DFT results

Q: What does transition-state theory on rev-vdW-DF2//r2SCAN+rVV10 (no better than guessing on published processes) give for the initial uptake of tricarbonyl(1,3-cyclohexadiene)ruthenium after the inhibitor butylphosphonic acid (100 Pa; a layer with a one-molecule gap in each cell wherever it stays) on bare Ru(0001) surface relative to amorphous SiO2 with 4.1 OH nm⁻² (at 10 Pa precursor) (remark: this method missed its lab check on sticking probabilities; first steps on ideal surfaces, not a film's selectivity; one patch of a glass that a learned potential made; the slab has a lower form; this approach missed its lab check on selectivity; uptake on Ru(0001) is rough)?
A: The log10 of the ratio of the uptake rate on Ru(0001) to that on SiO2 at 150 °C is -19.9 and the log10 of the ratio of the uptake rate on Ru(0001) to that on SiO2 at 250 °C is -16.9.

Q: What does HSE06 on r2SCAN geometries give for a Ga atom (bonded to 5 O; 3.89 Å from the defect) at an O vacancy holding two H (charge 0; as two H on metals; the missing O was bonded to 1 In, 1 Ga and 1 Zn; nearest metals Zn at 2.6 Å, In at 2.6 Å, Ga at 2.7 Å, Zn at 2.9 Å and Zn at 3.2 Å) in amorphous InGaZnO4 of low density (5.53 g/cm³) (remark: such values missed their lab check; a learned potential made the glass)?
A: The ⁷¹Ga quadrupolar coupling constant C_Q is 11.3 MHz.

Q: What does r2SCAN+rVV10 give for BuPO3H2 adsorbed on bare TiN(100) (coverage 0.56 per nm², intact) (remark: at best metastable, as a reacted form is lower in r2SCAN+rVV10)?
A: The shortest interfacial O-Ti bond, adsorbate O to substrate Ti is 2.11 Å, the shortest interfacial P-N bond, adsorbate P to substrate N is 1.66 Å, the maximum change in P–O bond length upon adsorption is 0.247 Å and the maximum change in P–C bond length upon adsorption is 0.041 Å.

Q: What does r²SCAN give for an O atom (bonded to 1 In, 1 Ga and 1 Zn; 2.99 Å from the defect) at interstitial H (charge -1; as a hydroxyl; nearest metals Zn at 2.5 Å, Zn at 2.6 Å, Zn at 2.6 Å, In at 2.9 Å and In at 2.9 Å) in amorphous In-Ga-Zn oxide (In:Ga:Zn = 5:1:3) (remark: such values missed their lab check; a learned potential made the glass; metals trap two of the electrons, and in HSE06 such forms are almost never as stable as charge +1; includes a lasting rearrangement of the glass)?
A: The ¹⁷O quadrupole coupling constant (C_Q) is 4.62 MHz and the quadrupole asymmetry parameter η is 0.48.

Task: estimate the RPBE on rescaled r2SCAN geometries result for an unsupported 2.97-nm-thick nanosheet with (111) faces, made of niobium metal (space group Im-3m) (31-layer slab at 300 K, current in the [10-1] direction) (remark: not checked against measurements; a slightly lower magnetic state may exist).
Answer: ballistic conductance normalised to width 27.2 G₀/nm, Sharvin conductance per unit cross section G_Sh/A 0.705 ×10¹⁵ S/m², Sharvin conductance per unit area relative to the bulk value 0.385 and conductivity relative to bulk at the same constant relaxation time 0.172

Q: What does rev-vdW-DF2 give for the reaction CHCHCCCHCH* → CHCHCCCH* + CH* on Si-terminated IrSi(011) (axes b < a < c) (remark: this method missed its lab check)?
A: The energy barrier for the surface reaction from the adsorbed initial state is 1.92 eV.

Task: estimate the ωB97M(2) with measured sublimation enthalpies and rev-vdW-DF2's formation energy of the solid result for the reaction 31 NiCp2(g) + 12 SiCl4(g) + 55 H2(g) → Ni31Si12(s) + 62 CpH(g) + 48 HCl(g) (remark: the same calculation in ωB97M-V missed its lab check).
Answer: Δ_rH(298 K) 20.07 eV

Q: What does rev-vdW-DF2 give for adsorbed NHNH on Hf/N-terminated HfN(100) (remark: this method missed its lab check; the program warned about an electronic state)?
A: The adsorption energy (negative values indicate binding) is -3.07 eV and the ΔE_f [NH3(g)/H2(g) reference] is 0.18 eV.

Task: estimate the r²SCAN result for Li_{i} in alpha-tellurium dioxide.
Answer: QTAIM charge of the Li atom with the defect in the +1 charge state 0.89 e

Q: What does harmonic transition-state theory on rev-vdW-DF2 give for the elementary step CH3C(CH)O* + * → CH2C(CH)O* + H* on NiSi2(111) with Si termination (remark: this method missed its lab check on barriers)?
A: The log10 of the forward rate constant in s⁻¹ at 200 °C is 2.2, the log10 of the forward rate constant in s⁻¹ at 300 °C is 3.9, the log10 of the forward rate constant in s⁻¹ at 400 °C is 5.1 and the log10(k_rev/s⁻¹) at 300 °C, per site at unit coverages is 9.1.

Q: What does ωB97M-V/SMD//B3LYP-D4 give for aqueous-phase scission of the silicon–oxygen bond in Si(OH)3-OSi(OH)3 (a molecular model for SiO2) by HCl (extra explicit H2O: 3, etchant: 1 mol/L, preassociated, mechanism: associative) (remark: this method missed its lab check)?
A: The Gibbs energy of activation at 25 °C taken as the largest increase from the reactants or any preceding minimum is 79.6 kJ mol⁻¹ and the log10 k (Eyring, per bond, k in s⁻¹, 25 °C, 1 M preassociated etchant) is -1.2.

Q: What does r²SCAN give for β-Ga2O3:B (C2/m) with [B] = 1.6×10²¹ cm⁻³ (4.17% of the Ga sites) (periodically repeated neutral dopants, site with 4 O neighbors and point symmetry m, r2SCAN lattice constants of the pristine host, no SOC) (remark: the same calculation in HSE06 missed its lab check; another form is close in energy, and other methods may prefer it; other states lie between the host-like edges)?
A: The calculated shift in bandgap energy from the undoped to the doped crystal (host-like band edges) is 0.005 eV.

Task: estimate the PBEsol ΔSCF on r2SCAN+rVV10 geometries result for a surface Al atom (bonded to 5 O, and to O of the adsorbate; 1.8 Å below the adsorbate-free surface's top heavy atom) beside intact adsorbed Hf(OMe)4 on amorphous Al2O3 with 7.2 OH groups/nm² (adsorbate coverage of 0.90 per nm²) (remark: its lab check passed, but had no case like this; one small patch, and a learned potential made the glass; the surface is metastable, as it has a lower form; partly dissociated, with a bond stretched by over 18%; a bond of the surface opens).
Answer: Al 2p3/2 CLS relative to the substrate component 0.49 eV

Task: estimate the RPBE-D3//r2SCAN+rVV10 result for MeNH2 adsorbed on Si(111), with one H on each top Si atom (non-dissociative adsorption, θ = 0.87 nm⁻²) (remark: not checked against measurements).
Answer: E_ads (negative for stable adsorption) -0.19 eV

Task: estimate the harmonic transition-state theory on r2SCAN+rVV10//rev-vdW-DF2 result for the reaction Ti(CH3NCH2)(N(CH3)2)3* → Ti(N(CH3)2)3* + CH3NCH2* on Al-terminated Al3Ti(110) (remark: the same calculation in rev-vdW-DF2 missed its lab check on barriers; the barrier may be too low, as DFT didn't follow the whole path).
Answer: log10 of the forward rate constant in s⁻¹ at 200 °C 5.7, log10 of the forward rate constant in s⁻¹ at 300 °C 6.9, log10 of the forward rate constant in s⁻¹ at 400 °C 7.7 and log10(k_rev/s⁻¹) at 300 °C, per site at unit coverages 1.1

Q: What does GGA-PBEsol give for 5-atom molybdenum cluster on the (0001) surface of titanium (lowest-energy 3D or upright configuration) (remark: the program warned about an electronic state; the slab's magnetism may be an artefact)?
A: The shortest intracluster Mo–Mo distance is 2.41 Å, the shortest interatomic distance to Ti in the surface is 2.36 Å, the Hirshfeld net spin population N↑ − N↓ of the cluster is 0.0 μ_B and the adhesion energy relative to the free cluster frozen in its supported geometry (positive = bound) is 17.72 eV.

Task: estimate the RPBE//rev-vdW-DF2 result for the reaction SiH2I* → SiH2* + I* on Si-terminated TaSi2(10-12).
Answer: energy barrier for the surface reaction from the adsorbed initial state 0.16 eV

Task: estimate the RPBE result for platinum dialuminide (space group Fm-3m) (fluorite structure, uniaxial tension along [111], all other stress components relaxed) (remark: past the first instability in r2SCAN).
Answer: true tensile stress σ at ε = 32.5% 15.3 GPa, true tensile stress σ at ε = 35% 15.0 GPa and true tensile stress σ at ε = 37.5% 13.9 GPa

Q: What does HSE06 give for V_{B} in zinc-blende boron nitride (charge 0, spin 3/2, about Td symmetry, nucleus: B with 4 N at 1.56 Å, 2.88 Å from the atom with the most spin, mean of 12 alike) (remark: in a test radical the isotropic part was over 25% off the all-electron value)?
A: The A(¹¹B) principal value (smallest in magnitude) is -0.11 MHz, the boron-11 HFC principal value (second largest in magnitude) is -0.99 MHz, the principal ¹¹B hyperfine coupling constant with the largest absolute value is -1.08 MHz and the core polarisation term of the ¹¹B isotropic HFCC is 0.08 MHz.

Task: estimate the r²SCAN result for an O atom (bonded to 3 In and 1 Zn; 2.66 Å from the defect) at an O vacancy holding one H (charge -1; as H on metal; the missing O was bonded to 2 In and 2 Zn; nearest metals Ga at 1.6 Å, In at 1.6 Å, Zn at 2.1 Å, Ga at 3.2 Å and Zn at 3.4 Å) in amorphous In-Ga-Zn-O (In:Ga:Zn = 3:1:1) (remark: such values missed their lab check; a learned potential made the glass; it may ionize in a larger cell; metals trap two of the electrons, and in HSE06 such forms are almost never as stable as charge +1).
Answer: ¹⁷O quadrupole coupling constant (C_Q) 3.17 MHz and quadrupole asymmetry parameter η 0.44

Task: estimate the RPBE on rescaled r2SCAN geometries result for a free-standing 1.06 nm thick (110) film of IrAl (space group Pm-3m) (5 atomic layers, with 7.9 N atoms/nm² adsorbed in an ordered layer on the top face) (remark: not checked against measurements).
Answer: nitrogen adsorption energy ΔE_ads per adatom (referenced to ½ N2, negative if favorable, without zero-point correction) 0.86 eV

Task: estimate the LDA + Landauer transport result for Mn substituting for Ru at the Σ3 (111)[1-10] symmetric tilt grain boundary in CsCl-type RuAl (1.62 solute atoms per nm²) (remark: the same calculation in r2SCAN missed its lab check on pure metals' clean boundaries; what a magnetic solute adds depends strongly on the functional; may not be converged).
Answer: spin-up resistance-area product 2.72 fΩ m² and RA of the spin-down channel alone 3.34 fΩ m²

Q: What does CCSD(T)//PBE0-D3(BJ) give for the gas-phase reaction InMe(OMe)2 → InMe(OMe) + OMe (remark: not checked against measurements)?
A: The bond strength as the dissociation enthalpy at T = 298 K is 308.2 kJ mol⁻¹.

Q: What does PBE0-D3(BJ) give for gaseous YCl3(AsH3)?
A: The total dipole moment is 3.92 D, the energy of the highest occupied molecular orbital is -8.72 eV, the calculated H-L gap is 7.09 eV, the zero-point energy (ZPE) is 71.3 kJ mol⁻¹, the entropy at 298 K and standard pressure is 433 J/(mol K) and the strongest IR band position (harmonic) is 371 cm^-1.

Task: estimate the r2SCAN+rVV10 on rescaled PBEsol geometries result for the densely packed step exposing a triangular microfacet (step B) on the (111) facet of metallic rhodium (space group Fm-3m) (no reconstruction, monolayer-high, from the (331) vicinal surface with 5.4 Å wide terraces) (remark: this method missed its lab check).
Answer: E_step per period along the step 527 meV and step energy per unit length 196.3 meV/Å

Q: What does ωB97M-V//ωB97X-D3(BJ) give for the gas-phase dissociative electron attachment e⁻ + PMe2(NHtBu) → PMe(NHtBu)⁻ + CH3 (remark: not checked against measurements)?
A: The 0 K thermochemical threshold energy is 2.50 eV.

Q: What does LAK on r2SCAN geometries give for a Ga atom (bonded to 4 O; 3.15 Å from the defect) at an O vacancy holding one H (charge -1; as H on metal; the missing O was bonded to 1 In and 2 Zn; nearest metals Zn at 1.8 Å, In at 2.1 Å, Zn at 2.8 Å, Zn at 2.8 Å and Zn at 3.0 Å) in amorphous In-Ga-Zn-O (In:Ga:Zn = 1:3:6) (remark: such values missed their lab check; a learned potential made the glass; it may ionize in a larger cell; metals trap two of the electrons, and in HSE06 such forms are almost never as stable as charge +1)?
A: The ⁷¹Ga quadrupolar coupling constant C_Q is -8.6 MHz.

Task: estimate the ωB97M-V/SMD//B3LYP-D4 with 12 explicit outer waters and a learned potential's vibrations result for the aqueous conversion of [In(C7H6N2)(OH)(H2O)4]²⁺ (octahedral, singlet, ligand bound by 1 ring N, protonated at ring N) to [In(C7H6N2)(OH)(H2O)5]²⁺ (pentagonal bipyramidal, singlet, ligand bound by 1 ring N, protonated at ring N) (balanced by liquid water; ligand, in any protonation state: benzimidazole) (remark: not checked against measurements; unsure by about 10 kJ/mol).
Answer: Gibbs energy change under standard-state conditions at 25 °C 27.0 kJ mol⁻¹

Task: estimate the r²SCAN result for the asymmetric (5 1 2)/(1 -1 -10) interface between Os2Al3-type Ru2Al3 grains misoriented by 80°.
Answer: interface excess volume per area 0.45 Å, minimum Al-Al internuclear distance 2.55 Å, shortest Al-Ru contact 2.36 Å and minimum Ru-Ru internuclear distance 2.49 Å

Q: What does transition-state theory on r2SCAN+rVV10 give for the ligand transfer F* + Si(CH3)4 → CH3* + SiF(CH3)3, which hands CH3 to a top Ti atom (originally bonded to 4 O and 2 F) on fluorinated anatase TiO2(101), with 10.3 F per nm² (A = 1.16 nm² per surface cell) (remark: this method missed its lab check on barriers)?
A: The log10 of the first-order rate constant in s⁻¹ for reaction of the adsorbed reactant at 150 °C is -11.8, the log10 of the first-order rate constant in s⁻¹ for reaction of the adsorbed reactant at 250 °C is -7.3 and the log10 of the first-order rate constant in s⁻¹ for reaction of the adsorbed reactant at 350 °C is -4.2.

Task: estimate the harmonic transition-state theory on optB88-vdW//rev-vdW-DF2 result for W(CH3)* → W(CH2)* + H* on the Si-terminated tetragonal WSi2(112) surface (remark: the same calculation in rev-vdW-DF2 missed its lab check on barriers; the barrier may be too low, as DFT didn't follow the whole path).
Answer: log10 of the forward rate constant in s⁻¹ at 200 °C 4.2, log10 of the forward rate constant in s⁻¹ at 300 °C 5.5, log10 of the forward rate constant in s⁻¹ at 400 °C 6.5 and log10(k_rev/s⁻¹) at 300 °C, per site at unit coverages 6.3

Task: estimate the scalar-relativistic ωB97M-V result for an isolated Zn⁰–Mo⁰ atom pair (lowest state found, impact parameter b = 0, vs. E_cm) (remark: not checked against measurements).
Answer: turning-point distance for a collision energy of 1000 eV 0.609 Å and turning-point distance for a collision energy of 3000 eV 0.4327 Å